{"compound": "Li2ZrN2", "space_group": "P-3m1", "system": "at 600 K", "method": "r2SCAN", "lattice thermal conductivity along the a axis [W/m-K]": 7.1, "κL along b [W/m-K]": 7.1, "c-axis phonon thermal conductivity kph [W/m-K]": 3.8}
{"compound": "LiY2Ti2O5S2", "space_group": "Immm", "method": "r2SCAN", "vibrational Helmholtz free energy at 50 K [meV per atom]": 58, "vibrational Helmholtz free energy at 100 K [meV per atom]": 57, "vibrational Helmholtz free energy at 200 K [meV per atom]": 47, "vibrational Helmholtz free energy at 298 K [meV per atom]": 30, "vibrational Helmholtz free energy at 600 K [meV per atom]": -61, "vibrational Helmholtz free energy at 1000 K [meV per atom]": -239}
{"compound": "CuPt-ordered GaAs0.5P0.5", "method": "r2SCAN", "ordinary refractive index": 3.216, "refractive index for polarisation parallel to the c-axis": 3.212}
{"compound": "Sr2Ga2SiO7", "space_group": "P21", "system": "at 300 K", "method": "r2SCAN", "lattice thermal conductivity κL of an individual 100 nm crystallite along the a axis [W/m-K]": 1.7, "κL along b in a single 100 nm grain [W/m-K]": 1.9, "c-axis κph within one 100 nm crystallite [W/m-K]": 1.8}
{"compound": "Ca3Rh8B6", "space_group": "Fmmm", "system": "electron transport", "method": "r2SCAN with spin–orbit coupling", "remark": "The undoped crystal's own electrons and holes change the coefficient by 10 μV/K or more up to 10²¹ per cm³ at 300 K, up to 10²¹ at 600 K and up to 10²¹ at 900 K, and the second set's often at heavier doping and lower temperature too. Those values, of which some even have their sign reversed, hang on the overlap, and on giving electrons and holes the same relaxation time. r2SCAN can close a real gap", "highest power factor normalised by the relaxation time at 600 K [×10¹⁰ W/(m K² s)]": 0.014, "highest power factor normalised by the relaxation time at 900 K [×10¹⁰ W/(m K² s)]": 0.0063}
{"compound": "RhSbSe", "space_group": "P213", "method": "r2SCAN", "frequency of the highest phonon mode [1/cm]": 255, "frequency of the uppermost LO branch as q → 0 [1/cm]": 255, "average phonon frequency [1/cm]": 174, "θD (from mean phonon frequency) [K]": 334, "widest phononic band gap [1/cm]": 0, "zero-point energy [meV per atom]": 32.4}
{"compound": "Cs2NbF6", "space_group": "C2/m", "method": "PBEsol+U", "ωLO,max [1/cm]": 587}
{"compound": "La8As3SeS4", "space_group": "R-3m", "method": "r2SCAN", "plasma frequency along the a axis [eV]": 3.6, "c-axis plasma frequency [eV]": 4.0}
{"compound": "Zn2SnSiP4", "space_group": "I-4", "method": "r2SCAN", "static k value": 12.1}
{"compound": "Sr6MnN5", "space_group": "P63/mcm", "method": "r2SCAN", "cV(298 K) [J/(g K)]": 0.402}
{"compound": "K2PrBr5", "space_group": "Pnma", "method": "r2SCAN+rVV10", "root mean square displacement (RMSD) of Br along the crystallographic a axis at 298 K [angstrom]": 0.154, "Br rms displacement from equilibrium along b, ⟨u_b²⟩^(1/2), at 298 K [angstrom]": 0.140, "square root of the c-axis mean-square displacement (MSD) of Br at 298 K [angstrom]": 0.139}
{"compound": "Ca2ZrSi4O12", "space_group": "P21/m", "system": "electrons", "method": "HSE06 with spin–orbit coupling", "300 K Seebeck coefficient when doped to 1e+18 carriers per cubic centimeter [μV K⁻¹]": -429, "300 K Seebeck coefficient when doped to 1e+19 carriers per cubic centimeter [μV K⁻¹]": -238, "300 K Seebeck coefficient when doped to 1e+20 carriers per cubic centimeter [μV K⁻¹]": -95, "300 K Seebeck coefficient when doped to 1e+21 carriers per cubic centimeter [μV K⁻¹]": -41}
{"compound": "ZnMnF6", "space_group": "P-31c", "system": "at 600 K", "method": "r2SCAN+U", "phonon frequency below which 50% of the heat is carried for a grain size of 100 nm [1/cm]": 69, "phonon frequency below which 90% of the heat is carried for a grain size of 100 nm [1/cm]": 240}
{"compound": "AlSbO3", "space_group": "R-3", "method": "r2SCAN+rVV10", "cV(298 K) [J/(g K)]": 0.447}
{"compound": "Rh2O3(II)-type Al2O3", "system": "at 300 K", "method": "r2SCAN", "phonon frequency below which 50% of the heat is carried for a grain size of 100 nm [1/cm]": 199, "phonon frequency below which 90% of the heat is carried for a grain size of 100 nm [1/cm]": 441}
{"compound": "Sr2MnZrS5", "space_group": "Cmc21", "method": "r2SCAN and PBEsol+U", "remark": "signs depend on the cell's orientation", "piezoelectric constant d15 [pC/N]": 9.8, "piezoelectric constant d24 [pC/N]": 3.8, "piezoelectric constant d31 [pC/N]": -1.7, "piezoelectric constant d32 [pC/N]": -3.1, "piezoelectric constant d33 [pC/N]": 21.7}
{"compound": "GaF3", "space_group": "Cmcm", "system": "at 300 K", "method": "r2SCAN", "median free path ℓ of the phonons that carry heat [nm]": 24, "κ-weighted median phonon speed [km/s]": 2.7, "median lifetime of heat-carrying phonons [ps]": 7.2}
{"compound": "AgHg2GaS4", "space_group": "I-42m", "method": "r2SCAN", "dν/dP of the highest-wavenumber mode [cm-1/GPa]": 8.3, "Grüneisen parameter of the highest-frequency mode": 1.56, "lowest mode gamma of vibrations at 50 cm-1 or higher": 0.5, "B [GPa]": 63}
{"compound": "C14 FeBe2", "method": "r2SCAN", "Δa/a (%) per 1% ΔV/V": 0.34, "percent change in lattice parameter c per 1% change in volume": 0.32}
{"compound": "Aurivillius-phase BaBi2Nb2O9", "system": "mobile holes (h⁺)", "method": "HSE06 with spin–orbit coupling", "300 K Seebeck coefficient when doped to 1e+18 carriers per cubic centimeter [μV K⁻¹]": 627, "300 K Seebeck coefficient when doped to 1e+19 carriers per cubic centimeter [μV K⁻¹]": 430, "300 K Seebeck coefficient when doped to 1e+20 carriers per cubic centimeter [μV K⁻¹]": 242, "300 K Seebeck coefficient when doped to 1e+21 carriers per cubic centimeter [μV K⁻¹]": 84}
{"compound": "Na3POS3", "space_group": "Cmc21", "method": "r2SCAN", "NLO coefficient d_powder [pm/V]": 1.94, "maximum second-order NLO coefficient d for co-polarized fundamental and SH waves [pm/V]": 2.92, "Miller δ [pm/V]": 0.160}
{"compound": "MgMnB2O5", "space_group": "P-1", "method": "r2SCAN+U", "formation energy [eV per atom]": -2.68}
{"compound": "La2NiCoO6", "space_group": "R-3", "system": "at 300 K", "method": "r2SCAN+U", "frequency at which the normalised accumulated lattice thermal conductivity reaches 50% [1/cm]": 80, "frequency at which the normalised accumulated lattice thermal conductivity reaches 90% [1/cm]": 369}
{"compound": "C6H6AgClO4", "space_group": "Cmcm", "method": "r2SCAN+rVV10 and r2SCAN", "wavenumber of the most intense infrared band [1/cm]": 1082, "integrated IR intensity (strongest peak) [km/mol]": 805, "combined IR intensity of all vibrational modes [km/mol]": 3221, "ωLO,max [1/cm]": 3198}